DFT results

Compound; Symmetry; Functional; Remark; Energy at which direct absorption first reaches 1 per micrometre [eV]; Theoretical onset–gap separation (E_onset − E_gap) [eV]; Energy at which direct absorption first reaches 10 per micrometre [eV]; Direct absorption coefficient at 589 nm [per μm]; η_max of an ideal 0.5 μm thick solar cell (direct transitions only) [%]
C15H12O2; P2_1, No. 4; r2SCAN+rVV10 shifted to the HSE06 gap; -; 5.06; 0.17; 5.15; 0.00; 0.0
Li3BiMg2O6; C2/m, No. 12; r2SCAN shifted to the HSE06 gap; -; 3.95; 0.22; 4.25; 0.00; 0.0
CsAgBeCl4; P21/m; r2SCAN+rVV10 shifted to the HSE06 gap; -; 5.71; 0.66; 6.22; 0.00; 0.0
C5H5AgN2O4; C2/c, No. 15; r2SCAN+rVV10 shifted to the HSE06 gap; -; 4.42; 0.43; 4.96; 0.00; 0.0
KTlBr2; P4/mmm, No. 123; r2SCAN+rVV10 shifted to the HSE06 gap; -; 3.12; 0.06; 3.91; 0.00; 3.2
Ca3MgNb2O9; P21/c; r2SCAN shifted to the HSE06 gap; -; 5.09; 0.09; 5.26; 0.00; 0.0
CaY2Ge4O12; Cmme; r2SCAN shifted to the HSE06 gap; -; 5.41; 0.18; 6.63; 0.00; 0.0
C12H38CuN16O12; P-1, No. 2; r2SCAN+rVV10 shifted to the HSE06 gap; -; 3.60; 0.21; 4.70; 0.00; 0.8
Fr2LiMnH6; P-3m1, No. 164; r2SCAN shifted to the HSE06 gap; -; 2.93; 0.17; 5.58; 0.00; 3.1
β-BiF3; -; r2SCAN shifted to the HSE06 gap+SOC; -; 5.13; 0.06; 5.16; 0.00; 0.0
FrGa(SeO4)2; C2/m; r2SCAN shifted to the HSE06 gap; -; 5.52; 0.51; 6.35; 0.00; 0.0
Rb2LiLaBr6; P2_1/c, No. 14; r2SCAN+rVV10 shifted to the HSE06 gap; -; 5.73; 0.08; 5.81; 0.00; 0.0
C16H38Cl2CuN6O8; P-1, No. 2; r2SCAN+rVV10 shifted to the HSE06 gap; -; 5.44; 1.74; 5.67; 0.00; 0.0
K9Sm3Si12O32F2; P-1, No. 2; r2SCAN shifted to the HSE06 gap; 4f levels left out; 6.93; 0.60; 8.20; 0.00; 0.0
CsRbI2; P4/mmm; r2SCAN shifted to the HSE06 gap+SOC; -; 4.64; 0.05; 5.12; 0.00; 0.0
PbSO4; Pnma; r2SCAN shifted to the HSE06 gap; -; 5.90; 0.09; 6.16; 0.00; 0.0
MgMn2WO6; P21/c; r2SCAN+U shifted to the HSE06 gap; -; 3.51; 0.12; 3.66; 0.00; 1.2
Li5PS4Cl2; Amm2, No. 38; r2SCAN shifted to the HSE06 gap; -; 4.46; 0.59; 5.21; 0.00; 0.0
CsCuCl2; R-3m, No. 166; r2SCAN+rVV10 shifted to the HSE06 gap; -; 5.53; 0.66; 5.87; 0.00; 0.0
RbGd3F10; P6_3mc, No. 186; r2SCAN shifted to the HSE06 gap; -; 9.30; 0.10; 9.46; 0.00; 0.0
hexagonal perovskite RbMgH3; P6_3/mmc, No. 194; r2SCAN shifted to the HSE06 gap; -; 4.90; 1.26; 5.69; 0.00; 0.0
C4H4Br4O4Pb3; Pbcn; r2SCAN shifted to the HSE06 gap+SOC; -; 3.55; 0.02; 3.75; 0.00; 1.0
MgSnGe2O6; C2/c, No. 15; r2SCAN shifted to the HSE06 gap; -; 3.22; 0.17; 3.81; 0.00; 2.5
C13H15ClN2O; P2_1, No. 4; r2SCAN+rVV10 shifted to the HSE06 gap; -; 3.56; 0.10; 3.74; 0.00; 1.1